Simulation summary

* rhombohedral trizirconium tetranitride (0001) surface [#166]: r²SCAN ionisation energy 6.0 eV
* monoclinic Ag2GaO3 (40-1) surface [#12]: r²SCAN surface energy σ 0.8 J/m^2
* rhombohedral NaSc2Ta2N5 [#166]: r²SCAN+rVV10 magnetic moment per atom 0.0 μB per atom
* orthorhombic Ni12GaB5 [#71]: r²SCAN calculated band gap Eg 0.0 eV
* sulvanite-type copper vanadium telluride [#215], start: r²SCAN: G0W0 from r²SCAN minimum direct G0W0 band gap (r2SCAN starting point) 1.44 eV, G₀W₀/r²SCAN gap difference Eg(direct) − Eg(fundamental) 0.27 eV
* orthorhombic La2Mg17O20 [#63]: r²SCAN+U mass per unit volume 4.07 g/cc, signed distance to the hull of all other phases (positive above) 44 meV atom⁻¹
* hexagonal Mo5As2P4 [#187]: r²SCAN average volume per atom 15 Å^3/atom
* tetragonal Sc4NbGe3 (411) surface [#140]: LDA surface energy σ 1.7 J/m^2
* tetragonal Cs2KNa4SbTe2 (100) surface [#139], atoms: as cut: HSE06, as a correction to r²SCAN+rVV10 ionization energy (HSE06) 3.71 eV, HSE06 electron affinity 1.71 eV
* diopside (calcium magnesium disilicate): r²SCAN+rVV10 magnetic moment per atom 0.0 μB per atom
* tetragonal Cu2MoO6 [#136]: r²SCAN+U maximum local magnetic moment 0.94 Bohr magnetons, magnetization 0.00 T, energy change from FM to the most stable non-FM ordering -105 meV per magnetic atom
* cubic spinel LiRh2O4: r²SCAN magnetic moment per atom 0.1 μB per atom
* tetragonal ordered Mn3Ge0.5Si0.5 [#123]: r²SCAN maximum local magnetic moment 3.55 Bohr magnetons, magnetization 0.26 T, magnitude of the spin polarisation of the Fermi-level density of states 70 %, energy change from FM to the most stable non-FM ordering -193 meV per magnetic atom
* Hf2GeC MAX phase (10-11) surface: r²SCAN surface energy σ 2.1 J/m^2
* cubic K2BiPaO6 [#195]: r²SCAN average volume per atom 18 Å^3/atom
* ZnGa6ON6 [P63], (10-10) surface: r²SCAN (remark: on the first side of (10−10), C next to Ga, H to N) r2SCAN energy of CH4 fragments coadsorbed on neighboring sites -1.14 eV